Calculated properties

Calculations on vacant O site near the junction of Al2O3 with the (001) surface of Si (5.3 Å into the amorphous Al2O3 from interface 2, the lower (001) face of Si against Al2O3, at a site bonded to 3 Al, Fermi level at the VBM of Si, against O2 molecules) with hybrid DFT (HSE06) (remark: one site in one model; includes a wider rearrangement of the stack; not converged with the cell's size; a lower structure may be missing; not checked against measurements) yield an E_form(q = +2) of 4.79 eV. With hybrid DFT (HSE06), we obtain for indium on the arsenic site in CuAu-type In0.5Ga0.5As (ordered alloy, ground-state structure in each charge state) (remark: the spin is unsure; not checked against measurements) a charge-state transition level (+/0) referenced to the VBM of 0.19 eV, a pressure coefficient of the energy separation from the VBM up to the (+1/0) level of -32 meV/GPa and a pressure coefficient of the (+1/0) transition level relative to the conduction band, as depth below the CBM of 136 meV/GPa. Calculations on a Zn atom (bonded to 4 O; 2.43 Å from the defect) at interstitial H (charge -1; as a hydroxyl; nearest metals Zn at 2.4 Å, Zn at 2.5 Å, In at 2.7 Å, In at 2.9 Å and In at 3.0 Å) in amorphous In-Ga-Zn oxide (In:Ga:Zn = 2:1:2) with DFT (r2SCAN) (remark: such values missed their lab check; a learned potential made the glass; it may ionize in a larger cell; metals trap two of the electrons, and in HSE06 such forms are almost never as stable as charge +1; includes a lasting rearrangement of the glass) yield a ⁶⁷Zn NQCC (C_Q) of 18.0 MHz and an asymmetry parameter η of the electric field gradient tensor of 0.37. With r2SCAN-D4/SMD//B3LYP-D4, we obtain for the Si–Si cleavage step in silicon wet etching by aqueous OH⁻ with N(CH3)4⁺ (cluster model SiF3-SiH3) (explicit solvation by 3 extra waters, 1 molar etchant in preassociated form, associative channel) (remark: this method missed its lab check; the change with temperature is unreliable) a common logarithm of the transition-state theory (TST) rate per bond per second with 1 molar pre-associated etchant at 80 °C of 2.2. With PBEsol on HSE06 geometries, we obtain for the phosphorus–nitrogen complex (P_Si–N_O) in zircon-type hafnium silicate (charge -1, spin 1/2, about C1 symmetry, nucleus: O with 1 Si at 1.61 Å and 2 Hf at 2.18 to 2.19 Å, 2.19 Å from the atom with the most spin, the lower in isotropic coupling's size of 2 such) (remark: this charge is never the stable one; not a gapped ground state in this method) an isotropic hyperfine parameter a for ¹⁷O of 5.67 MHz, an electron–nuclear dipolar coupling constant T for ¹⁷O (A∥ = A_iso + 2T) of -0.79 MHz and a N↑ − N↓ in the atom's Voronoi cell of 0.029 electrons. Calculations on an argon interstitial defect in trinickel silicide (Ni3Si) (space group Pm-3m) (another low site, Ar takes a site of Si and pushes that atom out, Ar next to 11 Ni and 2 Si, host Si/Ni displaced off the lattice sites, 0.51 Å from the nearest ideal Si site) with PBEsol on rescaled r2SCAN geometries (remark: not checked against measurements; the lowest interstitial has a host atom off its site, which may take a high barrier to reach; the small cell strains the interstitial, raising its energy) yield an E − E_min, E_min being r2SCAN's most stable Ar site (11 Ni and 1 Si neighbours, one Si on an Ni site, host Ni off its ideal sites), without zero-point correction of 0.03 eV. With PBEsol ΔSCF on r2SCAN geometries, we obtain for an N atom (bonded to 6 Ti at 2.09 to 2.24 Å; 2.9 Å from the defect's centre; 4.4 Å into the electrode from the electrode's other outer plane) at O on N's site (4.4 Å into the electrode from the electrode's outer plane) in a stack of stack of HfO2 (monoclinic, (010) orientation) between TiN(001) electrodes with its oxygen content raised by 7.5 atoms/nm² (remark: atoms' shifts narrowly missed their lab check; one small model of the interface) a N 1s BE (vs. E_F, calibrated to one measured line) of 397.17 eV, a N 1s XPS chemical shift from the mean line of the electrode interior in the defect-free stack of -0.12 eV, a N 1s initial-state shift with respect to the average binding energy in the electrode interior of the defect-free stack of -0.11 eV and a screening contribution to the N 1s binding-energy shift, referenced to the average inside the electrode of the defect-free stack of -0.01 eV. With DFT (r2SCAN), we obtain for magnesium aluminate (MgAl2O4) (space group Fd-3m) (spinel structure, tensile strain along [110], other stress components free to relax) a lateral strain ε_lat normal to the plane containing the load axis and [001] at 1% longitudinal tensile strain of 0.1 %, a lateral strain ε_lat normal to the plane containing the load axis and [001] at 2.5% longitudinal tensile strain of 0.2 %, a lateral strain ε_lat normal to the plane containing the load axis and [001] at 5% longitudinal tensile strain of 0.4 %, a lateral strain ε_lat normal to the plane containing the load axis and [001] at 7.5% longitudinal tensile strain of 0.7 %, a lateral strain ε_lat normal to the plane containing the load axis and [001] at 10% longitudinal tensile strain of 1.0 % and a lateral strain ε_lat normal to the plane containing the load axis and [001] at 12.5% longitudinal tensile strain of 1.2 %. With DFT (PBEsol), we obtain for the band of the antisymmetric C-H stretch of CH3 bonded to C (4 modes per cell) at the reacting site after the step O-SiMe3* + AlMe2(OiPr) → O-AlMe(OiPr)* + SiMe4 (earlier: SiMe3(NMe2) binds at O-H and loses NMe2 as HNMe2) on Q³ α-cristobalite SiO2(101) surface (4.9 SiOH nm⁻²) (slab model with a cell area of 1.6 nm²) (remark: the product may have lower forms) a mean bond distance of the stretching bonds of 1.103 Å. With PBEsol on HSE06 geometries, we obtain for the vacancy–vacancy complex (V_O–V_O) in θ-aluminum oxide (charge +1, spin 1/2, on the O site with 3 Al at a mean 1.83 Å and the O site with 3 Al at a mean 1.79 Å, about C1 symmetry, nucleus: Al with 5 O at 1.84 to 1.96 Å, 3.48 Å from the atom with the most spin) (remark: this charge is never the stable one; the isotropic part lacks core polarization) a ²⁷Al Fermi contact coupling A_iso of 78.6 MHz and a b(²⁷Al) = (A_∥ − A_iso)/2 of 7.37 MHz. With r2SCAN + one-dimensional multiphonon theory with HSE06 coupling, we obtain for a vanadium-for-zinc substitution in wurtzite zinc oxide (space group P63mc) (spin magnetic moments of 1 and 2 μB in charge states +2 and +1, respectively) (remark: from an extrapolated curve; other routes probably dominate; such values missed their lab check badly, and real capture can be far faster) a direct nonradiative multiphonon electron capture cross section at room temperature, initial charge state +2 of 3.8e-17 cm². Calculations on the band of the torsion of OH bonded to Hf (mixed with the motion of the slab's own bonds; one mode per cell) at the reacting site before the step O-H* + MoOCl4 → O-MoOCl3* + HCl on HfO2(-111) (monoclinic, hydroxylated, terminal OH 2.3/nm², bridging OH 2.3/nm²) (slab model with a cell area of 1.3 nm²) with r2SCAN+rVV10 (remark: not checked against measurements; other bonds also changed, which the equation doesn't show; less sure, as it couples to atoms that were held) yield an infrared intensity I_⊥ (per cell, field perpendicular to the surface plane) of 21 km/mol. With hybrid DFT (HSE06), we obtain for an In vacancy near the interface of HfO2 on In-terminated InAs(001) (0.2 Å into the InAs from interface 2, the lower cation-terminated (001) face of InAs against HfO2, at a site bonded to 2 As + 3 O) (remark: one site in one model; includes a wider rearrangement of the stack; the defect moves or rebonds away from this site; not converged with the cell's size; this method missed its lab check) a U_eff (q = -2) of 0.02 eV. Calculations on CH3C(O)2CHC(CH3)O(ads) on Rh(100) with RPBE//rev-vdW-DF2 (remark: the same calculation in rev-vdW-DF2 missed its lab check) yield a ΔE_f (vs. CH4(g), H2O(g), H2(g)) of 7.52 eV. With DFT (LDA), we obtain for Hf0.5Zr0.5O2:Ba (Pca2₁, 3.12% cation-site substitution, 1.56% of O sites vacant for charge balance) (film orientation (111), biaxial strain -1%, one Zr16Hf15BaO63 SQS, switching path: uniform, polar ↔ spacer layer swap) (remark: the same calculation in r2SCAN+rVV10 missed its lab check; real films switch at far lower fields) an intrinsic coercive field for forward switching, from the steepest slope of the energy path of 11.2 MV/cm and an intrinsic E_c from the steepest slope of the path (backward) of 7.3 MV/cm. With rev-vdW-DF2, we obtain for the dissociation of adsorbed SiH3CH3 into adsorbed SiH2CH3 and H on the Ta-covered, Si-terminated TaSi2(10-12) surface (17.7 Ta nm⁻²) (periodic surface cell of 1.53 square nanometres) (remark: the layer has a lower arrangement that the search missed; further bonds break past the saddle) a stretched Si-H bond length in the TS geometry (bond breaking) of 2.23 Å, a TS imaginary mode frequency with a frozen slab (absolute value) of 182 cm⁻¹, a q_Bader(ads) at the TS of -1.13 e and a ZPE correction to E_a,fwd of -0.03 eV. Calculations on a Br atom (no bond to the surface; accepting 2 H bonds from O) of reacted HBr (split into Br (with no bond to the surface) and H (on O)) on Ge(100)-(2×1), with one OH and one H on each dimer, and every OH on the same side of the row (coverage 0.78 per nm²) with PBEsol ΔSCF on r2SCAN+rVV10 geometries (remark: its lab check passed, but had no case like this; other products may be lower) yield an E_B(Br 3d5/2) (adsorbate-free surface E_vac = 0, calibrated to one experimental line) of 72.51 eV. With DFT (r2SCAN), we obtain for an O atom (bonded to 1 In, 1 Ga and 1 Zn; 2.66 Å from the defect) at an O vacancy with one H 4.3 Å away (charge -1; as H on metal; the missing O was bonded to 2 In and 2 Zn; the metals nearest to the vacant site are In at 1.7 Å, Zn at 1.9 Å, Zn at 2.0 Å, Zn at 2.6 Å and Zn at 3.3 Å) in a-InGaZnO (In:Ga:Zn = 1:1:2) (remark: such values missed their lab check; a learned potential made the glass; it may ionize in a larger cell; metals trap two of the electrons, and in HSE06 such forms are almost never as stable as charge +1; includes a lasting rearrangement of the glass) an electric quadrupole coupling constant C_Q of the O-17 nucleus of 4.82 MHz and an asymmetry parameter η of the electric field gradient tensor of 0.18. With rev-vdW-DF2, we obtain for solid Rh(C6H8)(C5H4Me) (C6H8 has SMILES C1=CCCC=C1) (molecular solid, P21/c, 4 f.u. per primitive cell, assumed isostructural with the iridium analogue) (remark: this method missed its lab check on differences between like compounds; probably too high, as the crystal has no thermal expansion or disorder) an entropy change on sublimation at 298 K and 1 bar of 222 J/(mol K). With PBEsol ΔSCF on r2SCAN+rVV10 geometries, we obtain for a C atom (in C4H12N2Sn; bonded to 3 H and N; one of 4 alike) of the adsorbed product of the step O-H* + O-Sn(NMe2)3* → (O)2Sn(NMe2)2* + HNMe2 (earlier: Sn(NMe2)4 binds at O-H and loses NMe2 as HNMe2) on hydroxylated rutile SnO2(110), with 4.7 terminal OH and 4.7 bridging OH per nm² (coverage 0.78 per nm²) (remark: not checked against measurements; the product may have lower forms) a C 1s XPS peak shift in binding energy, referenced to the C site bonded to 3 H and N in the gas-phase TDMASn precursor of 0.19 eV. Calculations on a lattice N atom given an initial recoil energy in disilicon dinitride oxide (Si2N2O) (sinoite phase, lattice parameters c < b < a, knock-on atom bound to 3 Si, supercell of 200 atoms at 0 K, launched with 20.6 eV in the [0.24 -0.08 -1] direction, 35° from head-on toward a bonded neighbour, Si atom 1.4 Å ahead and 1.0 Å off the launch line, single run) with r2SCAN molecular dynamics yield a distance of the primary knock-on atom (PKA) from its initial position at 2.67 fs of 0.44 Å, a distance of the primary knock-on atom (PKA) from its initial position at 4.02 fs of 0.63 Å, a distance of the primary knock-on atom (PKA) from its initial position at 5.46 fs of 0.80 Å, a distance of the primary knock-on atom (PKA) from its initial position at 7.99 fs of 1.05 Å, a distance of the primary knock-on atom (PKA) from its initial position at 11.83 fs of 1.40 Å and a distance of the primary knock-on atom (PKA) from its initial position at 17.1 fs of 1.78 Å. With r2SCAN ΔSCF on HSE06 geometries, we obtain for a Si atom (bonded to 2 O at 1.62 to 1.67 Å and 1 N at 1.75 Å; 1.4 Å from the defect's centre; 3.4 Å into the amorphous Si4O5N2 from the interface) at an O vacancy (charge 0; 4.7 Å into the amorphous Si4O5N2 from the interface) in a stack of Si4O5N2 on (001)-oriented Si (remark: atoms' shifts narrowly missed their lab check; one small model of the interface; a final state kept from drawing electrons into an empty level; the frozen core made Si's shifts 12% too large in test molecules) a ΔE_B(Si 2p) relative to the same atom in the defect-free system of -0.84 eV. With DFT (r2SCAN), we obtain for an O atom (bonded to 2 Ga and 1 Zn; 3.24 Å from the defect) at an O vacancy holding two H (charge 0; as two H on metals; the missing O was bonded to 1 Ga and 3 Zn; nearest metals Ga at 1.8 Å, Zn at 2.1 Å, Zn at 2.2 Å, Zn at 3.1 Å and Zn at 3.2 Å) in amorphous Ga-Zn-O with Ga:Zn = 1:2 (remark: such values missed their lab check; a learned potential made the glass; includes a lasting rearrangement of the glass) an electric quadrupole coupling constant C_Q of the O-17 nucleus of 5.74 MHz and an asymmetry parameter η of the electric field gradient tensor of 0.46. With r2SCAN on HSE06 geometries, we obtain for Hf on Ge's site next to Si on Ge's site in alpha-quartz GeO2 (space group P3121) (charge +1, spin 1/2, about C1 symmetry, nucleus: Si with 4 O at 1.59 to 1.69 Å, part of the defect, 1.69 Å from the atom with the most spin) (remark: HSE06, which gave the structure, may spread the hole too far) a N↑ − N↓ in the atom's Voronoi cell of -0.015 electrons.